HSE06 run on ordered Hf0.5Zr0.5O2 in Pc, #7, silicon–vacancy defect pair (Si(Hf)–V(O)), polar orthorhombic phase, Hf and Zr in alternate (001) planes, charge +1, spin 1/2, on the O site with 2 Hf and 2 Zr at a mean 2.19 Å, about C1 symmetry, nucleus: Zr with 6 O at 2.04 to 2.26 Å, 3.49 Å from the atom with the most spin (remark: this charge is never the stable one) finished: Voronoi atomic spin population ρ = 0.233 electrons, N_s↑ − N_s↓ in the atom's PAW sphere = 0.018 electrons, p-projected spin magnetization within the atom's PAW sphere = 0.007 electrons, N_d↑ − N_d↓ in the atom's PAW sphere = 0.091 electrons, f-projected spin magnetization within the atom's PAW sphere = 0.001 electrons
r²SCAN run on non-crystalline In–Ga–Zn oxide with [In]:[Ga]:[Zn] = 5:1:3, In atom (bonded to 6 O; 2.68 Å from the defect) at interstitial H (charge +1; as a hydroxyl; nearest metals Zn at 2.6 Å, In at 2.6 Å, In at 2.7 Å, In at 2.7 Å and In at 2.8 Å) (remark: such values missed their lab check, which had only other elements; a learned potential made the glass) finished: indium-115 quadrupolar coupling C_Q = 118 MHz, electric field gradient asymmetry parameter = 0.37